First-principles data

- NbSiP in No. 129: GGA-PBEsol volume 14.8 Å³/atom